Simulation summary

According to r2SCAN + a Boltzmann size-effect model, orthorhombic ScGe2 (Cmcm, #63) ((111) single crystal, transport along [10-1], fully diffuse surface scattering (p = 0)) (remark: not checked against measurements; its bulk resistivity comes from a calculation that missed its lab check) has a ρ(295 K) of a square wire, w = h = 5 nm of 32.0 μΩ·cm, a ρ(295 K) of a square wire, w = h = 10 nm of 24.2 μΩ·cm and a ρ(295 K) of a square wire, w = h = 20 nm of 20.2 μΩ·cm.

According to r2SCAN + a Boltzmann size-effect model, rhombohedral Rh3Y2Ge (R-3m, #166) ((11-20) single crystal, transport along [1-10-1], fully diffuse surface scattering (p = 0)) (remark: not checked against measurements; its bulk resistivity comes from a calculation that missed its lab check) has a ρ(295 K) of a square wire, w = h = 5 nm of 50.8 μΩ·cm, a ρ(295 K) of a square wire, w = h = 10 nm of 38.2 μΩ·cm and a ρ(295 K) of a square wire, w = h = 20 nm of 31.7 μΩ·cm.

According to r2SCAN + a Boltzmann size-effect model, tetragonal Al2Mg (I41/amd, #141) ((100) single crystal, transport along [010], fully diffuse surface scattering (p = 0)) (remark: not checked against measurements; its bulk resistivity comes from a calculation that missed its lab check) has a ρ(295 K) of a square wire, w = h = 5 nm of 18.7 μΩ·cm, a ρ(295 K) of a square wire, w = h = 10 nm of 12.1 μΩ·cm and a ρ(295 K) of a square wire, w = h = 20 nm of 8.62 μΩ·cm.

At the r2SCAN + a Boltzmann size-effect model level, β-AlLi (Fd-3m, #227) ((111) single crystal, in-plane transport perpendicular to [10-1], fully diffuse surface scattering (p = 0)) (remark: not checked against measurements; its bulk resistivity comes from a calculation that missed its lab check) shows a ρ(295 K) of a square wire, w = h = 5 nm of 126 μΩ·cm, a ρ(295 K) of a square wire, w = h = 10 nm of 82.9 μΩ·cm and a ρ(295 K) of a square wire, w = h = 20 nm of 60.5 μΩ·cm.

According to r2SCAN + a Boltzmann size-effect model, V3B2 (P4/mbm) ((100) top surface, current in that plane and perpendicular to [001], single crystal with fully diffuse surfaces) (remark: not checked against measurements; its bulk resistivity comes from a calculation that missed its lab check) has a ρ(295 K) of a square wire, w = h = 5 nm of 57.3 μΩ·cm, a ρ(295 K) of a square wire, w = h = 10 nm of 34.2 μΩ·cm and a ρ(295 K) of a square wire, w = h = 20 nm of 22.6 μΩ·cm.

According to r2SCAN + a Boltzmann size-effect model, Ni2In3 (P-3m1) ((10-11) top surface, current in that plane and perpendicular to [-12-10], single crystal with fully diffuse surfaces) (remark: not checked against measurements; its bulk resistivity comes from a calculation that missed its lab check) has a ρ(295 K) of a square wire, w = h = 5 nm of 48.8 μΩ·cm, a ρ(295 K) of a square wire, w = h = 10 nm of 28.4 μΩ·cm and a ρ(295 K) of a square wire, w = h = 20 nm of 18.1 μΩ·cm.

According to r2SCAN + a Boltzmann size-effect model, orthorhombic PtLa (Cmcm, #63) ((111) single crystal, transport along [1-10], fully diffuse surface scattering (p = 0)) (remark: not checked against measurements; its bulk resistivity comes from a calculation that missed its lab check) has a ρ(295 K) of a square wire, w = h = 5 nm of 58.8 μΩ·cm, a ρ(295 K) of a square wire, w = h = 10 nm of 41.0 μΩ·cm and a ρ(295 K) of a square wire, w = h = 20 nm of 32.2 μΩ·cm.

At the r2SCAN + a Boltzmann size-effect model level, 211 MAX phase AlV2C ((11-20) single crystal, in-plane transport perpendicular to [1-100], fully diffuse surface scattering (p = 0)) (remark: not checked against measurements; its bulk resistivity comes from a calculation that missed its lab check) shows a ρ(295 K) of a square wire, w = h = 5 nm of 133 μΩ·cm, a ρ(295 K) of a square wire, w = h = 10 nm of 96.7 μΩ·cm and a ρ(295 K) of a square wire, w = h = 20 nm of 78.1 μΩ·cm.

At the r2SCAN + a Boltzmann size-effect model level, NbS (P-6m2) ((11-20) top surface, current along [0001], single crystal with fully diffuse surfaces) (remark: not checked against measurements; its bulk resistivity comes from a calculation that missed its lab check) shows a ρ(295 K) of a square wire, w = h = 5 nm of 22.3 μΩ·cm, a ρ(295 K) of a square wire, w = h = 10 nm of 17.4 μΩ·cm and a ρ(295 K) of a square wire, w = h = 20 nm of 15.1 μΩ·cm.

At the r2SCAN + a Boltzmann size-effect model level, Sm-type Li ((10-10) single crystal, transport along [-12-10], fully diffuse surface scattering (p = 0)) (remark: not checked against measurements) shows a ρ(295 K) of a square wire, w = h = 5 nm of 27.2 μΩ·cm, a ρ(295 K) of a square wire, w = h = 10 nm of 18.5 μΩ·cm and a ρ(295 K) of a square wire, w = h = 20 nm of 13.9 μΩ·cm.

At the r2SCAN + a Boltzmann size-effect model level, rocksalt HfN (Fm-3m, #225) ((001) single crystal, transport along [110], fully diffuse surface scattering (p = 0)) (remark: not checked against measurements; its bulk resistivity comes from a calculation that missed its lab check) shows a ρ(295 K) of a square wire, w = h = 5 nm of 28.2 μΩ·cm, a ρ(295 K) of a square wire, w = h = 10 nm of 21.4 μΩ·cm and a ρ(295 K) of a square wire, w = h = 20 nm of 18.2 μΩ·cm.

According to r2SCAN + a Boltzmann size-effect model, TiN ((111) single crystal, transport along [10-1], fully diffuse surface scattering (p = 0)) (remark: not checked against measurements; its bulk resistivity comes from a calculation that missed its lab check) has a ρ(295 K) of a square wire, w = h = 5 nm of 28.7 μΩ·cm, a ρ(295 K) of a square wire, w = h = 10 nm of 22.2 μΩ·cm and a ρ(295 K) of a square wire, w = h = 20 nm of 19.1 μΩ·cm.

According to PBEsol + a Boltzmann size-effect model, orthorhombic IrZr (Cmcm, #63) (single-crystalline, specularity parameter p = 0, average over crystal orientations) (remark: not checked against measurements; its bulk resistivity comes from a calculation that missed its lab check) has a ρ(295 K) of a square wire, w = h = 5 nm of 72.6 μΩ·cm, a ρ(295 K) of a square wire, w = h = 10 nm of 46.7 μΩ·cm, a ρ(295 K) of a square wire, w = h = 20 nm of 33.5 μΩ·cm and a ρ(295 K) of a square wire, w = h = 50 nm of 25.6 μΩ·cm.

According to r2SCAN + a Boltzmann size-effect model, α′-InAg3 (Pm-3m, #221) ((001) single crystal, in-plane transport perpendicular to [100], fully diffuse surface scattering (p = 0)) (remark: not checked against measurements; its bulk resistivity comes from a calculation that missed its lab check) has a ρ(295 K) of a square wire, w = h = 5 nm of 22.6 μΩ·cm, a ρ(295 K) of a square wire, w = h = 10 nm of 14.0 μΩ·cm and a ρ(295 K) of a square wire, w = h = 20 nm of 9.66 μΩ·cm.

At the r2SCAN + a Boltzmann size-effect model level, orthorhombic Pt2MgCa2 (Immm, #71) (single-crystalline, specularity parameter p = 0, average over crystal orientations) (remark: not checked against measurements; its bulk resistivity comes from a calculation that missed its lab check) shows a ρ(295 K) of a square wire, w = h = 5 nm of 41.1 μΩ·cm, a ρ(295 K) of a square wire, w = h = 10 nm of 25.4 μΩ·cm, a ρ(295 K) of a square wire, w = h = 20 nm of 17.4 μΩ·cm and a ρ(295 K) of a square wire, w = h = 50 nm of 12.6 μΩ·cm.

At the r2SCAN with spin–orbit coupling + a Boltzmann size-effect model level, AuCd-type IrMo (single-crystalline, specularity parameter p = 0, average over crystal orientations) (remark: not checked against measurements; its bulk resistivity comes from a calculation that missed its lab check; the phonons aren't converged) shows a ρ(295 K) of a square wire, w = h = 5 nm of 28.8 μΩ·cm, a ρ(295 K) of a square wire, w = h = 10 nm of 21.0 μΩ·cm, a ρ(295 K) of a square wire, w = h = 20 nm of 17.0 μΩ·cm and a ρ(295 K) of a square wire, w = h = 50 nm of 14.8 μΩ·cm.